First-principles data

crystal  symmetry  theory  result
Na2Li2BaTe3  P4mm  HSEsol  theoretical direct gap Eg^dir 2.23 eV; crystallographic density Dx 4.20 g/cm³; E_hull (compound itself excluded from the hull) 88 meV atom⁻¹
TlV3O6(SeO3)2  P63  HSE  theoretical direct gap Eg^dir 4.01 eV
Rb₃AuBrF₃  No. 156  r²SCAN  theoretical direct gap Eg^dir 3.20 eV
Hg3Cd6S8  C2  r2SCAN+rVV10  theoretical direct gap Eg^dir 1.20 eV
Ca₃BiS₃Br₃  No. 166  HSE  theoretical direct gap Eg^dir 1.81 eV
RbNbB2O6  Pmn21  r²SCAN  theoretical direct gap Eg^dir 4.01 eV
NaHfReH6  P3m1  HSE  theoretical direct gap Eg^dir 2.56 eV
NaSbO₂  No. 15  HSE  theoretical direct gap Eg^dir 2.72 eV; crystallographic density Dx 4.47 g/cm³; E_hull (compound itself excluded from the hull) 19 meV atom⁻¹
IrAsS  No. 29  HSE  theoretical direct gap Eg^dir 3.07 eV
VO(PO₄)  No. 12  HSE  theoretical direct gap Eg^dir 3.64 eV
Heusler Ba₂HgSn  -  HSE  theoretical direct gap Eg^dir 0.48 eV
LaMg3As3  R3m  HSE  theoretical direct gap Eg^dir 1.85 eV